First-principles data

MFM capacitor of tetragonal (P4mm) BaTiO3 (001) with its TiC(001) top and bottom electrodes shorted, 16 cation planes thick, ending in TiO2 below and BaO above, rock-salt TiC strained to fit the film, abrupt single-domain model, polarized away from the top interface
functional: r2SCAN+rVV10
remark: not checked against measurements
mean out-of-plane polar cation-anion offset in the bulk: 0.14 Å

one adsorbed Ir atom at a B-type step (triangular microfacet) of Ir(111) with an alternating Ir–Bi step edge
functional: r2SCAN+rVV10
remark: the adatom is metastable, as it's lower once it enters or rearranges the surface; the added element's arrangement is assumed
energy at the step's foot relative to the terrace: -0.920 eV

TiN(111) surface with a full O monolayer at bulk-continuation N sites, one in three O present as O-H, reaction O-H* + Mo(NMe2)4 → O-Mo(NMe2)3* + HNMe2 (Mo(NMe2)4 = tetrakis(dimethylamido)molybdenum), 0.93 nm² of surface per supercell
functional: optB88-vdW//r2SCAN+rVV10
remark: r2SCAN+rVV10 missed its lab check on barriers; from a constrained structure, not a true saddle
transition-state energy (relative to the separated reactants): -1.25 eV

HF* on TiSi2(131) (C54 phase, Si/Ti termination, cell with a < b < c)
functional: r2SCAN+rVV10//rev-vdW-DF2
remark: the same calculation in rev-vdW-DF2 missed its lab check on binding energies
harmonic free energy of adsorption at 10 Pa (200 °C): 0.10 eV
harmonic free energy of adsorption at 10 Pa (300 °C): 0.32 eV
harmonic free energy of adsorption at 10 Pa (400 °C): 0.53 eV

*Mo(NH2)Br3 → *Mo(HBr)(NH)Br2 on β-Mo2N(001) (Mo/N termination)
functional: r2SCAN+rVV10//rev-vdW-DF2
remark: the same calculation in rev-vdW-DF2 missed its lab check; may include the slab's own magnetism
activation barrier from the adsorbed reactant: 3.40 eV

insertion reaction SiCl4 + SiF2 → SiCl3SiClF2 in the gas phase
functional: CCSD(T)//ωB97X-D3(BJ)
reaction enthalpy at 298 K: -131.6 kJ/mol

anatase cell of 8 TiO2 units with lanthanum replacing 1 of the titanium atoms and 1 H in the interstices, lowest-energy arrangement identified, zero stress, space group P1, ideal anatase setting with a ≤ b, monodomain, clamped (constant-strain) response at 0 K
functional: GGA-PBEsol
remark: the same calculation in r2SCAN+rVV10 missed its lab check; the cell is polar, so this may be a frozen ferroelectric's response
mean static permittivity: 44.4
static permittivity along a: 67.9
static permittivity along b: 36.8
static permittivity along c: 28.4

gas-phase ligand exchange SiH3N(CH3)2 + SiH3N(CH3)2 → SiH2(N(CH3)2)2 + SiH4
functional: transition-state theory with Eckart tunneling on ωB97M-V//ωB97X-D3(BJ)
remark: not checked against measurements
log10 of the rate constant in cm³ molecule⁻¹ s⁻¹ (100 °C, high-pressure limit): -26.6
log10 of the rate constant in cm³ molecule⁻¹ s⁻¹ (200 °C, high-pressure limit): -24.5
log10 of the rate constant in cm³ molecule⁻¹ s⁻¹ (300 °C, high-pressure limit): -23.0
log10 of the rate constant in cm³ molecule⁻¹ s⁻¹ (400 °C, high-pressure limit): -22.0

a-InGaZnO4 cooled at a rate of 270 × 10¹² K/s, O atom (bonded to 2 In, 1 Ga and 1 Zn at 1.86 to 2.43 Å), defect-free quenched configuration #7
functional: r²SCAN
remark: such values missed their lab check; a learned potential made the glass
quadrupole coupling C_Q of ¹⁷O: -3.57 MHz
field-gradient asymmetry η: 0.87

gas-phase dissociation SiMe2(NC4H8) → SiMe2 + NC4H8, ligand: pyrrolidino
functional: ωB97M-V//ωB97X-D3(BJ)
remark: not checked against measurements
bond dissociation energy at 0 K: 2.74 eV

SnO2 (P42/mnm) doped on the O site at an atomic ratio H/(H+O) of 3.12% (1.7×10²¹ cm⁻³), neutral dopants on a regular lattice, r2SCAN cell of the dopant-free crystal, SOC off
functional: TASK on r2SCAN geometries
remark: not checked against measurements
Fermi level above the conduction band edge (undoped host with as many electrons in jellium): 1.505 eV

nitrided SiO2 on Si(001), Si atom (bonded to 2 O at 1.63 to 1.64 Å and 2 N at 1.79 Å; 2.8 Å into the amorphous SiO2 from the interface) in a stack
functional: PBEsol ΔSCF on HSE06 geometries
remark: atoms' shifts narrowly missed their lab check; one small model of the interface; the frozen core made Si's shifts 12% too large in test molecules; includes this model's interface dipole
core-level Si 2p binding-energy shift (relative to the mean line inside the Si): 3.56 eV
initial-state part of the Si 2p shift (relative to the mean line inside the Si): 1.89 eV
final-state (screening) part of the Si 2p shift (relative to the mean line inside the Si): 1.67 eV

insertion reaction WF6 + SiF2 → W(SiF3)F5 in the gas phase
functional: transition-state theory with Eckart tunneling on PW6B95-D3(BJ)//ωB97X-D3(BJ) (ωB97X-V for some structures)
remark: the same calculation in ωB97M-V missed its lab check on rates; may be far slower at low pressure
log10 of the rate constant in cm³ molecule⁻¹ s⁻¹ (100 °C, high-pressure limit): -20.8
log10 of the rate constant in cm³ molecule⁻¹ s⁻¹ (200 °C, high-pressure limit): -19.3
log10 of the rate constant in cm³ molecule⁻¹ s⁻¹ (300 °C, high-pressure limit): -18.3
log10 of the rate constant in cm³ molecule⁻¹ s⁻¹ (400 °C, high-pressure limit): -17.6

intermediate of the gas-phase ligand exchange Ir(acac)(CO)2 + Si2H6 → IrH(CO)2 + CH3C(O)CHC(CH3)OSiH2SiH3, singlet, whose only reacting bonds are the old Ir-O and the new Ir-H; acac: acetylacetonate
functional: ωB97X-D3(BJ)
Si-O distance (bond that the reaction forms): 3.06 Å
Si-O Mayer bond order (bond that the reaction forms): 0.04

orthorhombic ScSi (#63), Sc excess of 0.2 at.%
functional: RPBE + dilute-defect thermodynamics
remark: the same calculation in r2SCAN missed its lab check on diffusion in compounds; a lower path may exist
effective activation energy at 300 °C of diffusion by the Si vacancy, formation plus migration (along a): 4.02 eV
effective activation energy at 300 °C of diffusion by the Si antisite-vacancy pair, formation plus migration (along a): 10.67 eV
effective activation energy at 300 °C of diffusion by the divacancy, formation plus migration (along a): 4.95 eV

Ru(0001), with a full layer of H in fcc hollows, C atom (in C5H9N2, which has no bond to the surface; bonded to H and 2 N) of reacted 1,3-dimethylimidazol-2-ylidene (turned into C5H9N2 (with H from the slab, with no bond to the surface)), coverage 0.99 per nm²
functional: r2SCAN ΔSCF on r2SCAN+rVV10 geometries
remark: its lab check passed, but had no case like this; other products may be lower; a charge-transfer final state, so the main line may lie higher
core-level C 1s binding energy (from the Fermi level, calibrated to one measured line): 286.98 eV

diamond cubic Si (#227), Si self-interstitial neighboring an In substitutional (Si(i)–In(Si)), charge 0, spin 1/2, about Cs symmetry, nucleus: Si with 4 Si at 2.36 to 2.37 Å, 4.35 Å from the atom with the most spin, mean of 2 alike
functional: r2SCAN on HSE06 geometries
remark: probably depends on the cell's size; the isotropic part lacks core polarization
isotropic ²⁹Si hyperfine coupling a: -58.4 MHz
axial ²⁹Si hyperfine coupling b (A∥ = a + 2b): -0.94 MHz

a-Al2O3 functionalized with OH at 7.2 groups/nm², C atom (in C12H33HfN4; bonded to 3 H and C; 1.1 Å above the adsorbate-free surface's top heavy atom) of reacted Hf(NEtMe)4 (turned into C12H33HfN4 (with H from the slab, on O)), θ = 0.45 nm⁻²
functional: HSE06 ΔSCF on r2SCAN+rVV10 geometries
remark: not checked against measurements; one small patch, and a learned potential made the glass; the surface is metastable, as it has a lower form; other products may be lower
core-level C 1s binding-energy shift (relative to C bonded to 3 H and C in gaseous Hf(NEtMe)4): 0.37 eV

aqueous reaction Si(NH2)3-NHSiH3 + HF2⁻ (Si–N scission, SiN_x cluster model), 3 additional explicit H₂O, etchant at 1 mol L⁻¹, associative reaction path
functional: ωB97M-V/SMD//B3LYP-D4
remark: this method missed its lab check; probably overstates the barrier, as another protonated group would leave first; ωB97M-V's Si-N barriers are far below those from measured etch rates
gas-phase electronic part of the Gibbs energy barrier at 25 °C: 83.3 kJ/mol
continuum solvation part of the Gibbs energy barrier at 25 °C: -6.8 kJ/mol
zero-point part of the Gibbs energy barrier at 25 °C: -12.8 kJ/mol
thermal enthalpy part of the Gibbs energy barrier at 25 °C: -1.4 kJ/mol
entropic (-TΔS) part of the Gibbs energy barrier at 25 °C: 2.7 kJ/mol

ligand-exchange pathway from TaCl5 + Zn(C2H5)2 to Ta(C2H5)Cl4 + Zn(C2H5)Cl in the gas phase
functional: collision theory for hard spheres 5 Å across
remark: not checked against measurements; no saddle was found, and the real rate may be far lower
log10 of an upper bound on the rate constant in cm³ molecule⁻¹ s⁻¹ (100 °C, high-pressure limit): -9.6
log10 of an upper bound on the rate constant in cm³ molecule⁻¹ s⁻¹ (200 °C, high-pressure limit): -9.6
log10 of an upper bound on the rate constant in cm³ molecule⁻¹ s⁻¹ (300 °C, high-pressure limit): -9.5
log10 of an upper bound on the rate constant in cm³ molecule⁻¹ s⁻¹ (400 °C, high-pressure limit): -9.5

tetragonal HfSiO4 (#141), silicon–oxygen divacancy (V(Si)–V(O)), charge -1, spin 1/2, about C1 symmetry, nucleus: Si with 4 O at 1.62 to 1.63 Å, 3.74 Å from the atom with the most spin
functional: PBEsol on HSE06 geometries
remark: this charge is never the stable one
net spin on the atom (in its Voronoi cell): 0.011 electrons

the gas-phase dissociation SiEt(OMe)3 → Si(OMe)3 + C2H5
functional: r2SCAN-D4//ωB97X-D3(BJ)
remark: not checked against measurements
bond dissociation energy at 0 K: 3.58 eV

substitutional fluorine impurity (F_O) in an amorphous oxide of Ga and Zn in the atomic ratio 1:5, on a fourfold-coordinated O site with Zn neighbors at 1.96, 2.00, 2.02 and 2.03 Å in the defect-free host
functional: HSE
remark: a learned potential made the glass; not checked against measurements; one site in one model
reaction energy of filling the O vacancy (negative if favourable) (from ½F2, charge 0 when empty and +1 when filled, Fermi level at the conduction band minimum): -3.87 eV
reaction energy of filling the O vacancy (negative if favourable) (from ½F2, charge +2 when empty and +1 when filled, Fermi level at the conduction band minimum): -5.08 eV

SiH3Cl/CoSi2(111) (Si-terminated)
functional: rev-vdW-DF2
Si-H bond length within the adsorbate: 1.49 Å
Si-Cl bond length within the adsorbate: 2.08 Å

orthorhombic Cu3Al (#59), off-stoichiometric with 0.2 at% extra Cu, axes chosen so that a < b
functional: PBEsol + transition-state theory with r2SCAN vibrations
remark: the same calculation in r2SCAN missed its lab check on diffusion in compounds; leaves out a mechanism that could be faster; a lower path may exist
Arrhenius activation energy at 300 °C of the net-transport (not tracer) diffusivity of whole formula units (along c): 2.59 eV
log10 of the net-transport (not tracer) diffusivity of whole formula units in cm²/s at 100 °C (along c): -32.7
log10 of the net-transport (not tracer) diffusivity of whole formula units in cm²/s at 300 °C (along c): -22.1
log10 of the net-transport (not tracer) diffusivity of whole formula units in cm²/s at 400 °C (along c): -18.6

hydroxylated (-111) surface of monoclinic HfO2 with 2.3 terminal and 2.3 bridging OH groups per nm², Ta atom (bonded to 5 N, and to O of the surface) of intact adsorbed Ta(NMe2)5, θ = 0.76 nm⁻²
functional: r2SCAN on r2SCAN+rVV10 geometries
remark: at best metastable, as a reacted form is lower
Bader charge of Ta (ground state): 2.66 e
Bader charge of Ta (with the core hole, counting its charge): 2.36 e
adsorbate's gain of Bader electrons with the core hole (which overstates the charge transfer): 0.15

amorphous In-Zn-O with In:Zn = 1:3, O atom (bonded to 2 In and 2 Zn; 3.51 Å from the defect) at interstitial H (charge -1; as a hydroxyl; nearest metals Zn at 2.3 Å, Zn at 2.4 Å, Zn at 2.5 Å, Zn at 2.7 Å and Zn at 2.9 Å)
functional: r²SCAN
remark: not checked against measurements; a learned potential made the glass; it may ionize in a larger cell; metals trap two of the electrons, and in HSE06 such forms are almost never as stable as charge +1; includes a lasting rearrangement of the glass; without the cell's charged background, about 0.2 eV higher per unit of positive charge; with the core hole its sign may differ
initial-state O 1s binding-energy shift (relative to its element's mean in the defect-free film): 0.38 eV
initial-state O 1s binding-energy shift (relative to the same atom without the defect): -0.11 eV

hydroxylated monoclinic ZrO2(-111), with 4.5 bridging OH per nm², bis(ethylcyclopentadienyl)ruthenium adsorbed on a full inhibitor layer of butanethiol (bound by BuSH + OH* → C4H9S* + H2O; 3.0 per nm²), 1.33 nm² cell
functional: transition-state theory on r2SCAN+rVV10
remark: not checked against measurements; with estimated vibrations
Arrhenius activation energy of molecular desorption (250 °C): 0.78 eV
log10 of the prefactor of molecular desorption in s⁻¹ (250 °C): 18.2
log10 of the rate constant of molecular desorption in s⁻¹ (150 °C): 8.9
log10 of the rate constant of molecular desorption in s⁻¹ (250 °C): 10.7
log10 of the rate constant of molecular desorption in s⁻¹ (350 °C): 11.9

TiN(111), with a full layer of O in the places of the next N, and H on one O in three versus amorphous SiO2 with 4.1 OH per nm², initial uptake of bis(cyclopentadienyl)ruthenium with no inhibitor, precursor at 10 Pa
functional: transition-state theory on rev-vdW-DF2//r2SCAN+rVV10 (no better than guessing on published processes)
remark: this method missed its lab check on sticking probabilities; first steps on ideal surfaces, not a film's selectivity; one patch of a glass that a learned potential made; the slab has a lower form; this approach missed its lab check on selectivity; uptake on oxidised TiN may be too low
log10 of the uptake rate on oxidised TiN over that on SiO2 (150 °C): -4.4
log10 of the uptake rate on oxidised TiN over that on SiO2 (250 °C): -4.4
log10 of the uptake rate on oxidised TiN over that on SiO2 (350 °C): -4.3

rupture of the Y–O linkage of Y(OH)2(H2O)–OSi(OH)3 (a molecular model of yttrium silicate) on reaction with HF in water, explicit solvation by 3 further H2O, 1 mol dm⁻³ etchant, mechanism in which the metal first coordinates the new ligand
functional: r2SCAN-D4/SMD//B3LYP-D4
remark: this method missed its lab check; the change with temperature is unreliable; the metal has fewer neighbors than in many solids, so may react far more easily than its film; the metal may hold too few waters; ωB97M-V's barriers on metals are below measured ones; forms with a further bridge, which can be much lower, were left out
log10 of the Eyring rate per bond in s⁻¹ (80 °C, 1 mol/L of etchant): 7.0

H2O adsorbed on bare bixbyite-structured Y2O3(111), undissociated, 0.52 molecules/nm²
functional: r2SCAN+rVV10
remark: at best metastable, as a reacted form is lower in r2SCAN+rVV10
net Bader charge on the adsorbate: -0.06 e
vacuum level shift on adsorption: -0.08 eV

adsorbate-free Au(111) surface, ordered monolayer of the carboxylic acid C13H26O2 (R-COOH → RCOO* + ½ H2, R = dodecyl), areal density 3.92 nm⁻², 2-molecule supercell
functional: BEEF-vdW on rev-vdW-DF2 geometries
remark: this kind of calculation missed its lab check; such changes were mostly too negative; without the herringbone reconstruction
change in work function on coating: -0.55 eV